DFT results

[r2SCANh] HfSrO3 (R-3c), neutral hafnium monovacancy, 30 atoms per supercell (remark: doubtful: the cell's symmetry or starting geometry may have kept it from a lower structure): calculated widest band gap in the vicinity of the Fermi level = 4.416 eV, calculated energy separation between the highest filled and lowest empty states = 0.000 eV, maximum site-projected spin moment = 0.505 Bohr magnetons [measured: undoped HfSrO3 (cubic perovskite, Pm-3m): band gap 6.1 eV]
[r2SCAN+D3(BJ)] ZnK3H5 (I4/mcm): conduction-band effective mass = 0.62 mₑ
[PBEsol] Al3FeSi2 (Pbcn), substitutional gallium impurity at the aluminum site (10-fold site), 1 out of 12: substitution energy = 0.21 eV
[r2SCAN] AuPd2Te6 (P-31m), neutral antisite palladium on the tellurium sublattice, 27 atoms per supercell (remark: doubtful: the cells may differ in a second way, such as a distortion that only some of them made, so their differences needn't come from the stated change): density of states N(E) averaged over approximately E_F ± 0.4 eV = 0.446 states/eV per atom
[r2SCAN] fcc Fe, cadmium on a lattice site, 1 out of 27: cell length a = 3.677 Å, mean dopant–neighbour distance over the 12 closest atoms = 2.630 Å, relative change in volume per atom = 1.972 %
[r2SCAN] Pt2MnZr (I4/mmm), substitutional silver impurity at the platinum site, 1 out of 16: density of states N(E) averaged over approximately E_F ± 0.4 eV = 0.590 states/eV per atom, degree of spin polarisation around E_F = -34.14 %, total spin moment m_s of the cell = 32.65 Bohr magnetons, maximum site-projected spin moment = 4.103 Bohr magnetons
[PBEsol] Sr2CoWO6 (I4/m), (100) surface, 5.5 Å film (remark: not the ground state): ionisation energy = 4.54 eV
[HSE06] SnPt3Sr2 (R-3m), substitutional potassium impurity at the strontium site, 1 out of 8: substitution energy = 1.37 eV